We ran r2SCAN+rVV10 on ZrTeS in P3m1 and found that its CIELAB lightness L* is 69, its a* value is 7, its b* (CIELAB color) is 19 and its C*ab is 20.
When V₁₂AlAs₃ in Pmmm is calculated with r2SCAN, the CIELAB lightness L* is 82, the a* value is 1, the b* (CIELAB color) is 1 and the C*ab is 1.
When VAl₂ in I4₁/amd is calculated with r2SCAN, the CIELAB lightness L* is 74, the a* value is 1, the b* (CIELAB color) is 5 and the C*ab is 5.
We ran r2SCAN on LaAu₄Zn₉ in I4/mcm and found that its CIELAB lightness L* is 84, its a* value is 1, its b* (CIELAB color) is 7 and its C*ab is 7.
We ran r2SCAN on Y2AuZn in Pm and found that its CIELAB lightness L* is 80, its a* value is -4, its b* (CIELAB color) is 12 and its C*ab is 13.
When TiV₄W₃ in P4/mmm is calculated with r2SCAN, the CIELAB lightness L* is 78, the a* value is 1, the b* (CIELAB color) is 0.00 and the C*ab is 1.
We ran r2SCAN on Mn₇SnN₂ in P4/mmm and found that its CIELAB lightness L* is 73, its a* value is 2, its b* (CIELAB color) is 3 and its C*ab is 4.
We ran r2SCAN on MgNiGe₂ in Cmcm and found that its CIELAB lightness L* is 80, its a* value is 1, its b* (CIELAB color) is 1 and its C*ab is 2.
We ran r2SCAN on LaScRu in P4/nmm and found that its CIELAB lightness L* is 78, its a* value is 0.00, its b* (CIELAB color) is 2 and its C*ab is 2.
We ran r2SCAN on Pt₂AuAl₄ in C2/m and found that its CIELAB lightness L* is 79, its a* value is 2, its b* (CIELAB color) is -1 and its C*ab is 2.
We ran r2SCAN on Sc2ZrZn in P4/mmm and found that its CIELAB lightness L* is 77, its a* value is -1, its b* (CIELAB color) is 2 and its C*ab is 2.
We ran r2SCAN on V4Mn5Si in P4/mmm and found that its CIELAB lightness L* is 75, its a* value is 2, its b* (CIELAB color) is 0.00 and its C*ab is 2.
We ran r2SCAN on LaPtCuAl₅ in Imm2 and found that its CIELAB lightness L* is 82, its a* value is -3, its b* (CIELAB color) is 1 and its C*ab is 3.
When Ta5Nb4Au in P4/mmm is calculated with r2SCAN, the CIELAB lightness L* is 77, the a* value is 3, the b* (CIELAB color) is 4 and the C*ab is 5.
When SrSc(BO₃)₂ in R3̄ is calculated with r2SCAN, the CIELAB lightness L* is 20, the a* value is 12, the b* (CIELAB color) is -9 and the C*ab is 15.
We ran r2SCAN on modified-fluorite ruthenium dioxide and found that its CIELAB lightness L* is 70, its a* value is 9, its b* (CIELAB color) is 33 and its C*ab is 34.
When Y₆Sn₂SbTe₃ in C2/m is calculated with r2SCAN+rVV10, the CIELAB lightness L* is 67, the a* value is 0.00, the b* (CIELAB color) is 3 and the C*ab is 3.
We ran r2SCAN on Ca₃La₃Pd₄ in Amm2 and found that its CIELAB lightness L* is 78, its a* value is 0.00, its b* (CIELAB color) is 9 and its C*ab is 9.
We ran r2SCAN on Sr₂Pd₃PtGe₄ in P4̄m2 and found that its CIELAB lightness L* is 84, its a* value is -1, its b* (CIELAB color) is 17 and its C*ab is 17.
We ran r2SCAN+rVV10 on SrCa₂ZnN in P4/mmm and found that its CIELAB lightness L* is 58, its a* value is 1, its b* (CIELAB color) is -14 and its C*ab is 14.
When Zn₄Ga₄Al in I4/mmm is calculated with r2SCAN, the CIELAB lightness L* is 95, the a* value is -1, the b* (CIELAB color) is -2 and the C*ab is 2.
We ran r2SCAN on V₅Cr₄Au in P4/mmm and found that its CIELAB lightness L* is 79, its a* value is -2, its b* (CIELAB color) is -4 and its C*ab is 5.
We ran r2SCAN on Sc5Rh4Ag in P4/mmm and found that its CIELAB lightness L* is 72, its a* value is 9, its b* (CIELAB color) is 18 and its C*ab is 20.
When RuPt₂Al₄ in R3̄m is calculated with r2SCAN, the CIELAB lightness L* is 75, the a* value is -7, the b* (CIELAB color) is 0.00 and the C*ab is 7.
We ran r2SCAN on Ti₅WSn₂ in I4/mmm and found that its CIELAB lightness L* is 77, its a* value is -1, its b* (CIELAB color) is 0.00 and its C*ab is 1.
When La2Mg3Ni2In in Cm is calculated with r2SCAN, the CIELAB lightness L* is 81, the a* value is -1, the b* (CIELAB color) is 1 and the C*ab is 1.
We ran r2SCAN on hafnium silicon selenide (HfSiSe) in P4/nmm and found that its CIELAB lightness L* is 65, its a* value is -1, its b* (CIELAB color) is -5 and its C*ab is 5.
When LaAu₂ in P6/mmm is calculated with r2SCAN, the CIELAB lightness L* is 77, the a* value is 6, the b* (CIELAB color) is 6 and the C*ab is 8.
When MgTiNiZn in F4̄3m is calculated with r2SCAN, the CIELAB lightness L* is 77, the a* value is -4, the b* (CIELAB color) is 1 and the C*ab is 4.
When Y₃AlSe₂ in Immm is calculated with r2SCAN+rVV10, the CIELAB lightness L* is 70, the a* value is 1, the b* (CIELAB color) is 5 and the C*ab is 5.
When PdSnSe₂ in Pmn2₁ is calculated with r2SCAN, the CIELAB lightness L* is 75, the a* value is 0.00, the b* (CIELAB color) is -3 and the C*ab is 3.
We ran r2SCAN on Ti₄GeC₂As in P6̄m2 and found that its CIELAB lightness L* is 74, its a* value is 1, its b* (CIELAB color) is 2 and its C*ab is 2.